Butyl(dimethylamino)dimethylsilane adsorbed on methylated amorphous SiO2 (a model of SiOCH), with 2.8 Si-CH3 and 1.4 OH per nm² (1.45 nm² cell) was studied in optB88-vdW//r2SCAN+rVV10 (remark: not checked against measurements; one patch of a glass that a learned potential made; the slab may have a lower form), where its molecular adsorption energy (negative if bound) equals -1.32 eV.
Ge-site Cu (Cu_Ge) in zinc-blende Ge0.5Si0.5 was studied in DD-RSH-CAM + a hydrogenic model with r2SCAN's band mass (remark: less sure for a partly filled d or f shell; this method missed its lab check), where its transition level above valence band (0/-1) equals 0.03 eV and its transition level below conduction band (0/-1) equals 0.98 eV.
The reaction SiMe2(NMe2)2 → C6H17N2Si* + H* (by C-H scission; SiMe2(NMe2)2 = bis(dimethylamino)dimethylsilane) on bare W(110) (1.13 nm² cell, gas at 10 Pa) was studied in transition-state theory on r2SCAN+rVV10 (remark: this method missed its lab check on sticking probabilities; with estimated vibrations), where its Arrhenius activation energy of the reaction from the adsorbed state (250 °C) equals 0.09 eV, its log10 of the prefactor of the reaction from the adsorbed state in s⁻¹ (250 °C) equals 12.4, its log10 of the rate constant of the reaction from the adsorbed state in s⁻¹ (250 °C) equals 11.5, its log10 of the reverse rate constant in s⁻¹ (250 °C) equals 5.7 and its log10 of the reaction probability per collision (250 °C) equals 0.0.
Within ωB97M-V//ωB97X-D3(BJ), gaseous MnCl(CO)4 (name: tetracarbonylchloromanganese) is found to have a change in the cation's energy on relaxing from the neutral's geometry of -1.45 eV and a change in the anion's energy on relaxing from the neutral's geometry of -0.29 eV.